Computed values

## a free-standing (101) film of 8 cation layers cut from polar orthorhombic (Pca21) HfO2, polar axis c, with 3 × (O added as a peroxide) on each face per 36 Å² cell
r2SCAN+rVV10 results
remark: not checked against measurements; it may have no barrier to the lower form; only metastable
effective coordination number in cation layer 7 (counted from the polarization's positive face): 6.6
effective coordination number in cation layer 8 (counted from the polarization's positive face): 6.9

## amorphous In-Ga oxide (In:Ga = 1:2), O atom (bonded to 3 In and 1 Ga; 3.35 Å from the defect) at an O vacancy (charge +2; the missing O was bonded to 2 In and 2 Ga; nearest metals In at 2.1 Å, Ga at 2.4 Å, Ga at 2.5 Å, In at 2.5 Å and Ga at 3.6 Å)
r²SCAN results
remark: not checked against measurements; a learned potential made the glass; without the cell's charged background, about 0.2 eV higher per unit of positive charge; with the core hole its sign may differ
initial-state O 1s binding-energy shift (relative to its element's mean in the defect-free film): -0.27 eV
initial-state O 1s binding-energy shift (relative to the same atom without the defect): 0.11 eV

## 4H-SiC in P6_3mc, complex formed by a C-on-Si antisite and an interstitial H atom, on the quasi-cubic site of Si, net spin 1 μB at charge 0 and 0 μB at charge -1
HSE results
remark: such values missed their lab check
relaxation energy (charge 0, from the geometry of charge -1): 0.83 eV
Huang Rhys factor (charge 0, from the geometry of charge -1): 5.1
effective phonon energy (charge 0, along the 0/-1 configuration coordinate): 168 meV
relaxation energy (charge -1, from the geometry of charge 0): 0.44 eV
Huang Rhys factor (charge -1, from the geometry of charge 0): 2.8
effective phonon energy (charge -1, along the 0/-1 configuration coordinate): 166 meV

## breaking of the Sc-O bond in a cluster model of Sc2O3, Sc(OH)F(H2O)-OSc(OH)2(H2O), by HF with H3O⁺ participation in the aqueous phase, 3 further explicit waters, etchant at 1 mol/L, its parts already together, a path on which the metal first binds the new group
ωB97M-V/C-PCM//B3LYP-D4 results
remark: this method missed its lab check; includes the metal's uptake of water; the metal may hold too few waters; forms with a further bridge, which can be much lower, were left out
Gibbs energy of the reactant complex relative to the separated reactants (25 °C): -177.8 kJ/mol
Gibbs energy of the first transition state relative to the separated reactants (Sc-F forms, 25 °C): -178.1 kJ/mol
Gibbs energy of the intermediate relative to the separated reactants (with the bond whole and a new group other than water on the metal, 25 °C): -244.2 kJ/mol
Gibbs energy of the second transition state relative to the separated reactants (Sc-O breaks, 25 °C): -186.1 kJ/mol
Gibbs energy of the product complex relative to the separated reactants (25 °C): -227.8 kJ/mol

## AbA BcB-stacked Janus bilayer WSSe (S-W-Se/Se-W-S), sites lettered from the bottom, anions in capitals, in an applied vertical field D/ε0, positive upward, atoms held fixed, steps are vacuum above minus below, without the applied field's own drop
rev-vdW-DF2 results
remark: not checked against measurements
electrostatic potential step at -2 V/nm: -2208.0 mV
electrostatic potential step at -1 V/nm: -1123.4 mV
electrostatic potential step at -0.4 V/nm: -473.6 mV
electrostatic potential step at 0 V/nm: -39.2 mV
electrostatic potential step at 0.4 V/nm: 394.5 mV
electrostatic potential step at 1 V/nm: 1044.9 mV

## bare TiN(100), reaction Si(nPr)(OMe)3 → Si(nPr)(OMe)2* + OMe* (Si(nPr)(OMe)3 = trimethoxy(propyl)silane), 1.16 nm² cell, gas at 10 Pa
transition-state theory on rev-vdW-DF2//r2SCAN+rVV10 results
remark: this method missed its lab check on sticking probabilities; crowded by its periodic images
Arrhenius activation energy of the reaction from the adsorbed state (250 °C): 0.86 eV
log10 of the rate constant of the reaction from the adsorbed state in s⁻¹ (250 °C): 5.5
log10 of the reverse rate constant in s⁻¹ (250 °C): 6.4
log10 of the forward rate per site in s⁻¹, ignoring the reverse reaction (250 °C): 4.2

## IrF3(OH)⁺ → OH⁺ + IrF3 (gas phase)
ωB97M-V//ωB97X-D3(BJ) results
remark: not checked against measurements; a ground state's spin is unsure
dissociation energy at 0 K: 4.84 eV

## clean Ru(0001) surface, tricarbonyl(trimethylenemethane)ruthenium adsorbed on a full inhibitor layer of isopropanol (bound by iPrOH → C3H7O* + ½ H2; 3.8 per nm²), less one molecule per cell,, 1.57 nm² cell, gas at 10 Pa
transition-state theory on rev-vdW-DF2//r2SCAN+rVV10 results
remark: not checked against measurements; the inhibitors move aside, over an unknown barrier; with estimated vibrations
log10 of the equilibrium fractional coverage by the intact molecule, ignoring reactions (250 °C): 0.0

## hydrogenated amorphous silicon carbonitride (SiCN:H) with 21% H (modelled as Si46N32C26H28), reaction Si-H + NH3 → Si-NH2 + H2 of one molecule with one Si-H bond, at one 1.49 Å bond picked for a low transition state, with the attacked Si bonded to 1 H and 3 C, and the leaving H to 1 Si
transition-state theory on r2SCAN+rVV10 results
remark: not checked against measurements; the glass is a bond-switching model; other bonds change too; the highest of 2 saddles; no tunnelling or back reaction
log10 of the prefactor in s⁻¹ (including the zero-point term, 25 °C): 11.4
log10 of the prefactor in s⁻¹ (including the zero-point term, 400 °C): 11.1
log10 of the prefactor in s⁻¹ (including the zero-point term, 900 °C): 10.9

## wurtzite AlN doped with 25% B on the cation sites, stress-free, one quasi-random Al36B12N48 cell, uniform polarization reversal through the layered hexagonal structure
DFT-LDA results
remark: not checked against measurements
switching barrier: 297.2 meV per formula unit
energy of the reversed state relative to the start, with the dopants left in place: -3.7 meV per formula unit

## Cl at the coincidence interface of Mo(110) with N-terminated WC-type TaN(0001), one solute atom per 1.05 nm², matched at 15:14 surface cells, rotated by 0.4°, TaN strained by 1.4% and -0.7%
r²SCAN results
remark: not checked against measurements; an idealized interface, with no sites tried inside the TaN; the fracture surfaces are metastable; the host has moments that may be an artifact
free-surface segregation energy from a substitutional site in bulk Mo (negative if bound) (solute on the TaN fracture surface): -6.88 eV

## SiBr3I adsorbed on Si-terminated TaSi2(10-12)
rev-vdW-DF2 results
remark: this method missed its lab check
adsorption energy (negative if bound): -0.58 eV
formation energy (against HBr(g), SiH4(g), HI(g) and H2(g)): -3.48 eV

## gas-phase silylation Rh(EtCp)(CO)2 + SiH4 → Rh(SiH3)(CO)2 + EtCpH, EtCpH: 1-ethylcyclopentadiene
transition-state theory with Eckart tunneling on ωB97M-V//ωB97X-D3(BJ) results
remark: not checked against measurements; part of the path wasn't followed, so the barrier may be higher
log10 of the rate constant in cm³ molecule⁻¹ s⁻¹ (100 °C, high-pressure limit): -33.1
log10 of the rate constant in cm³ molecule⁻¹ s⁻¹ (200 °C, high-pressure limit): -28.9
log10 of the rate constant in cm³ molecule⁻¹ s⁻¹ (300 °C, high-pressure limit): -26.1
log10 of the rate constant in cm³ molecule⁻¹ s⁻¹ (400 °C, high-pressure limit): -24.1

## adsorbed W(CO)6 on alpha-cristobalite SiO2(101), 4.9 single SiOH/nm², coverage 0.61 per nm², intact
r2SCAN+rVV10 in VASP results
remark: this method missed its lab check
adsorption energy (negative if bound): -0.58 eV

## m-ZrO2 (-111) slab in vacuum (P21/c, 2 cation layers), in-plane lattice relaxed, with areas as cut, bare
r2SCAN+rVV10 results
remark: this method missed its lab check
change from the bulk in the spacing between cation layers 1 and 2 (counted from the surface, mean of both faces): 2.6 %

## C2H4 elimination from gaseous Ni(C2H4)(CO)⁺ yielding Ni(CO)⁺
ωB97M-V//ωB97X-D3(BJ) results
remark: not checked against measurements; unsure, as CCSD(T) disagrees; the double hybrid and the other functionals disagree
dissociation energy at 0 K: 1.94 eV